{"formula": "P63/mmc Ti(10-10) on P-4m2 Ga2AsP(100) [zincblende (110)]", "xc": "r2SCAN+rVV10", "shortest distance across [Å]": 2.38, "interface dipole [eV]": -0.537}
{"formula": "Fm-3m Pt(100) on Fd-3m C(100)", "xc": "r2SCAN+rVV10", "shortest distance across [Å]": 2.03}
{"formula": "silver(111) [Fm-3m]/selenium(10-10) [P3_121] stack", "xc": "r2SCAN+rVV10", "shortest distance across [Å]": 2.60, "interface dipole [eV]": 0.151}
{"formula": "LuRh2(100) [Fd-3m]/calcium oxide (100) [Fm-3m] stack", "xc": "r2SCAN+rVV10", "shortest distance across [Å]": 2.14, "interface dipole [eV]": 1.90}
{"formula": "Ru4Si3(001) [Pnma]/AlGaN2(110) [Pmc2_1] [wurtzite (10-10)] stack, coincidence cell 2", "xc": "r2SCAN+rVV10", "shortest distance across [Å]": 1.82, "interface dipole [eV]": 0.469}
{"formula": "CsHgF3(100) [Pm-3m]/indium oxide (100) [Ia-3] stack", "xc": "r2SCAN+rVV10", "shortest distance across [Å]": 2.02}
{"formula": "titanium(10-10) [P6_3/mmc]/silver indium oxide (01-12) [R-3m] stack", "xc": "r2SCAN+rVV10", "shortest distance across [Å]": 1.85, "interface dipole [eV]": -0.450}
{"formula": "scandium diboride (0001) [P6/mmm]/gallium nitride (10-10) [P6_3mc] stack, coincidence cell 2", "xc": "r2SCAN+rVV10", "shortest distance across [Å]": 2.28, "interface dipole [eV]": 0.0639}
{"formula": "manganese arsenide (10-10) [P6_3/mmc]/strontium titanate (110) [Pm-3m] stack, coincidence cell 4", "xc": "r2SCAN+rVV10", "shortest distance across [Å]": 1.88, "interface dipole [eV]": 0.977}
{"formula": "tellurium dioxide (101) [P4_12_12]/silica(101) [P4_12_12] stack", "xc": "r2SCAN+rVV10", "shortest distance across [Å]": 1.60, "interface dipole [eV]": -2.68}
{"formula": "Ir4Si5(001) [P2_1/m]/strontium oxide (100) [Fm-3m] stack", "xc": "r2SCAN+rVV10", "shortest distance across [Å]": 1.74, "interface dipole [eV]": 3.76}
{"formula": "molybdenum mononitride (11-20) [P6_3mc]/zirconium monotelluride (10-11) [P-6m2] stack", "xc": "r2SCAN+rVV10", "shortest distance across [Å]": 2.06}